Formula & Case & Theory & Remark & Energy of mixing from PbSe and PbTe as such sheets [meV/atom] \\
\hline
ordered PbTe$_{0.75}$Se$_{0.25}$ & 2D sheet & GFN1-xTB (tight binding) & doubtful: the cell and its end members may not have kept one structure & 21.65 \\